Calculated properties

Crystal & Symmetry & System & Method & Remark & Result \\
\hline
Co4P4Se3S & R3 & - & LDA & doubtful: it includes the strain energy of another functional's geometry & energy of mixing from CoPS and CoPSe in the P213 structure 12.45 meV/atom \\
NaAgGa$_{2}$S$_{2}$Te$_{2}$ & C2, no. 5 & - & HSE06 & - & volume 27 Å³/atom \\
Y$_{2}$Ni$_{2}$Te & P$\bar{6}$m2, no. 187 & - & r2SCAN & - & volume 22 Å³/atom \\
ordered In$_{0.5}$Al$_{0.25}$Ga$_{0.25}$Te & Cm, no. 8 & - & PET-OMat-S (machine-learned potential) & - & formation energy -0.3 eV/atom \\
CsRb$_{2}$Cl$_{3}$ & P$\bar{3}$m1, no. 164 & - & r2SCAN & - & mean electron effective mass 0.43 m_e \\
HgCd4Se2Te3 & R3m & - & PBEsol & - & formation energy -0.4 eV/atom \\
CaN$_{6}$ & Fddd, no. 70 & - & PBEsol & - & volume 13 Å³/atom \\
Cd$_{3}$S$_{2}$Te & Imm2, no. 44 & - & r2SCAN & - & volume 28 Å³/atom \\
In$_{5}$N$_{3}$As$_{2}$ & C2, no. 5 & - & r2SCAN+SOC & - & formation energy -0.1 eV/atom \\
TiRhCu$_{2}$ & I4/mmm, no. 139 & - & PBEsol & - & elastic constant C13 146.3 GPa; elastic constant C33 262.8 GPa; elastic constant C44 113.5 GPa; Poisson's ratio (Hill average) 0.342; longitudinal speed of sound in a polycrystal 5.622 km/s; transverse speed of sound in a polycrystal 2.754 km/s \\
Ga$_{5}$Al$_{2}$SbAs$_{6}$ & R3m, no. 160 & +2% uniaxial strain along [11-20] & r2SCAN & doubtful: the gap is so narrow that the bands may be crossed or inverted & theoretical smallest direct gap 0.042 eV \\
YTi$_{2}$Mn$_{3}$ & P4/mmm, no. 123 & - & r2SCAN & doubtful & lowest optical phonon at the zone centre (negative if imaginary) 69.82 cm⁻¹ \\
Cd$_{2}$ScGe & P4/mmm, no. 123 & on the lattice of Mg2ScGe & r2SCAN & - & phonon-limited resistivity at 300 K 11 μΩ cm \\
Zr$_{2}$AlSiGe & Imm2, no. 44 & - & r2SCAN & - & lowest optical phonon at the zone centre (negative if imaginary) 110.4 cm⁻¹ \\
TiCuZnAl & F$\bar{4}$3m, no. 216 & - & HSE06 & - & lowest optical phonon at the zone centre (negative if imaginary) 141.8 cm⁻¹ \\
Ag$_{2}$HgSiS$_{2}$Se$_{2}$ & Fmm2, no. 42 & - & PBEsol & without LO-TO splitting & highest zone-center phonon frequency 464 cm-1 \\